DFT results

PBE0@PBE predicts that K2MgHfO4 (#12) has a calculated VBM–CBM gap of 6.35 eV.
PBE gives ordered MoS0.5Te1.5 (#164) (remark: doubtful: the gap is so narrow that the bands may be crossed or inverted) a calculated VBM–CBM gap of 0.03 eV.
PBE0@PBE gives Zn2GaAl3O8 (Cm) (-4.5% biaxial strain in the (010) plane) a calculated VBM–CBM gap of 5.47 eV.
r2SCAN gives Hf2ZrO6 (P-3m1) (at 2.5 GPa) a calculated VBM–CBM gap of 4.14 eV.